Calculated properties

Task: estimate the PBE+U result for Li3V2CrO6 (space group C2/m).
Answer: net moment 0.00 μB/atom

Q: What does WC give for CdMnSSe (space group Cm) (+1.2% shear strain between [010] and [001])?
A: The net moment is 0.00 μB/atom.

Q: What does PBEsol give for MnFeBi (space group P-62m)?
A: The net moment is 1.64 μB/atom.

Task: estimate the r2SCAN result for tetragonal CoPtPd2Ni4 (space group P4mm).
Answer: net moment 0.76 μB/atom